ZnMo2O4 in C2/m by r²SCAN+U => shear modulus 33 GPa, Young's modulus 88 GPa
Ti4MgC2N3 in P63/mmc, No. 194 by r2SCAN => magnetic moment 0.00 μB/atom
Pt2BP7F24(120) surface in Pm, No. 6 by r²SCAN+rVV10 => surface energy 0.10 J/m2
GaPt3Ge5 in Imm2, No. 44 by r2SCAN => volume 17.9 Å³/atom